Computed values

Na2SiTeO6 [R3], neutral Si-on-Te antisite, 40-atom cell, from the pure elements | DFT-PBEsol | formation energy: -0.94 eV
MnPd₂Ga [P4/mmm, #123], neutral antisite Ga on the Pd sublattice (GaPd), 32-site supercell | DFT-r2SCAN | density of states within about 0.4 eV of the Fermi level: 0.438 states/eV per atom | spin polarisation near the Fermi level: -25.42 % | net spin moment of the cell: 33.97 μB | largest spin moment on one atom: 4.056 μB
PbSnSe₃ [C2, #5] | DFT (LDA) | density of states within about 0.4 eV of the Fermi level: 0.268 states/eV per atom
CaBiBS4 [C2/m], sheet, 1 layer | HISS+SOC (remark: doubtful) | hole mass (harmonic mean over directions): 0.550 m_e
IrRh5Pt2Al8 [Fmmm] | r2SCAN+SOC (remark: doubtful: it includes the strain energy of another functional's geometry) | energy of mixing from Rh3PtAl4 and Ir3PtAl4 in the Pmmm structure: -3.332 meV/atom
Hf₄Ru₇Ge₆ [Im-3m, #229], neutral antisite Ru on the Hf sublattice (RuHf), 34 atoms per supercell, pure elements as reference | SG4 (remark: doubtful: it includes the strain energy of another functional's geometry) | formation energy: 3.84 eV
MnAgAl₂ [P4/mmm, #123], (110)-oriented surface, 5.9 Å thick | DFT-PBEsol | largest spin moment on one atom: 2.922 μB
Cd₂Ir₂Al₃Sn [Cm, #8] | SOGGA | volume: 17.7 Å³ per atom
Mg₄TiSiO₈ [C2/m, #12], Al substitutional on Si (AlSi), substituted fraction x = 1/4 | r2SCAN+D3(BJ)-ATM | net spin moment of the cell: 1 μB | largest spin moment on one atom: 0.095 μB
LaRhNiGa₂ [P4/nmm, #129] | BLYP | density of states within about 0.4 eV of the Fermi level: 0.606 states/eV per atom
Zn₈SSe₇ [Cm, #8], neutral Se vacancy (VSe) (site 3 of 5), 32-site supercell | r2SCAN+SOC | calculated widest gap near the Fermi level: 1.774 eV | calculated gap between filled and empty levels: 1.774 eV
AgIn₂Sn₂ [I4mm, #107], (110)-oriented surface, 11.5 Å thick | DFT-HSE06 | density of states within about 0.2 eV of the Fermi level: 0.382 states/eV per atom